First-principles data

Q: What does r2SCAN+rVV10 give for a freestanding (101)-oriented Hf0.5Zr0.5O2 thin film 12 cation layers thick, cut from the ferroelectric orthorhombic Pca2_1 phase (c-axis polarization, alternating hafnium and zirconium planes, uncovered surfaces) (remark: not checked against measurements; it may have no barrier to the lower form; only metastable)?
A: The average bond length of 2-fold coordinated O at the positive polar surface is 2.01 Å, the average Bader charge of O_2c on the P+ surface is -1.25 e, the average bond length of 3-fold coordinated O at the positive polar surface is 2.14 Å and the average Bader charge of O_3c on the P+ surface is -1.32 e.

Task: estimate the r2SCAN+rVV10 result for a freestanding (001)-oriented HfO2 thin film 6 cation layers thick, cut from the ferroelectric orthorhombic Pca2_1 phase (polar c direction, ε∥ = +3% (biaxial), each 28 Å² cell carrying 1 extra OH⁻ on its positive surface and 1 extra H⁺ on its negative surface) (remark: not checked against measurements).
Answer: mean cation–O bond length for 2-coordinate O on the negatively polarized surface 2.01 Å, avg. O Bader charge (bound to 2 cations, negative polar face) -1.24 e, mean cation–O bond length for 3-coordinate O on the negatively polarized surface 2.19 Å, avg. O Bader charge (bound to 3 cations, negative polar face) -1.35 e, mean cation–O bond length for 4-coordinate O on the negatively polarized surface 2.19 Å and avg. O Bader charge (bound to 4 cations, negative polar face) -1.32 e